Computed values

Compound, System, Method, Remark, Result
α-cristobalite SiO2(101) slab bearing 4.9 single silanols (≡Si-OH) per square nanometer of surface, "band of the umbrella of CH3 bonded to Si (3 modes per cell) at the reacting site before the step O-SiMe3* + GaMe3 → O-GaMe2* + SiMe4 (earlier: SiMe3(NMe2) binds at O-H and loses NMe2 as HNMe2), 1.6 nm² cell", GGA-PBEsol, such values missed their lab check in r2SCAN+rVV10, intensity-weighted centroid of the harmonic frequencies 1216 cm⁻¹
"Ge(100)-(2×1), with one OH and one H on each dimer, and every OH on the same side of the row", "band of the O-H stretch of weakly hydrogen-bonded OH bonded to Ge (one mode per cell) at the reacting site after the step O-H* + HfCl4 → O-HfCl3* + HCl, 1.3 nm² cell", rev-vdW-DF2, the product may have lower forms, ω_harm 3514 cm⁻¹
bare Ir(111), "band of the C-H stretch of CH bonded to two C, Ir and Pt (2 modes per cell) at the reacting site after the step Pt(MeCp)Me3 → C9H15Pt* + H* (Pt(MeCp)Me3 dissociates at a C-H bond of the ring's methyl), 1.0 nm² cell", r2SCAN+rVV10, such values missed their lab check in r2SCAN+rVV10; the product may have lower forms, intensity-weighted centroid of the harmonic frequencies 3156 cm⁻¹; Morse-estimated fundamental ν01 3027 cm⁻¹; ω_harm (D in place of H) 2330 cm⁻¹
clean GaN(10-10), "band of the skeletal bend at N bonded to two C, Ga and Hf (mixed with the skeletal bend at Ga bonded to four N; one mode per cell) at the reacting site after the step Hf(NMe2)4 → Hf(NMe2)3* + NMe2*, 1.0 nm² cell", GGA-PBEsol, the product may have lower forms, ω_harm 457 cm⁻¹
β-Si3N4(0001) with 6.0 NH2 and 6.0 NH per nm², "band of the antisymmetric Si-N stretch of NH bonded to two Si (one mode per cell) at the reacting site before the step N-H* + Si(nPr)Cl3 → N-Si(nPr)Cl2* + HCl, 1.5 nm² cell", rev-vdW-DF2, "such values missed their lab check in r2SCAN+rVV10; less sure, as it couples to atoms that were held", ω_harm 926 cm⁻¹
otherwise H-covered Si(001)-2×1, "band of the Si-Si stretch of SiH3 bonded to Si (mixed with the motion of the slab's own bonds; one mode per cell) at the reacting site after the step Si2H6(g) → SiH3* + SiH3* (at the two atoms of one dimer (bare Si and bare C)), 2.4 nm² cell", r2SCAN+rVV10, "the product may have lower forms; less sure, as it couples to atoms that were held", ω_harm 452 cm⁻¹; ω_harm (D in place of H) 452 cm⁻¹
"Ru(0001) with 0.25 ML of O in hcp hollows, (2×2)", "band of the bend of CH bonded to two C and Pt (the 7th highest in wavenumber of 7 such; 2 modes per cell) at the reacting site after the step Pt(MeCp)Me3 → Pt(MeCp)Me2* + Me*, 1.0 nm² cell", GGA-PBEsol, such values missed their lab check in r2SCAN+rVV10; the product may have lower forms, intensity-weighted centroid of the harmonic frequencies 767 cm⁻¹
amorphous HfO2 slab bearing 6.7 OH per square nanometer of surface, "gain peak (mostly the O-H stretch of hydrogen-bonded OH bonded to two Hf; the lower in wavenumber of 2 such) in the infrared difference spectrum (after less before, reacting groups only, field normal to the surface, 20 cm-1 line width) of the step O-HfCl3* + H2O → O-HfCl2(OH)* + HCl (earlier: HfCl4 binds at O-H and loses Cl as HCl), 1.2 nm² cell", r2SCAN+rVV10, "such values missed their lab check in r2SCAN+rVV10; one small patch, and a learned potential made the glass; the product may have lower forms", ω_harm 2587 cm⁻¹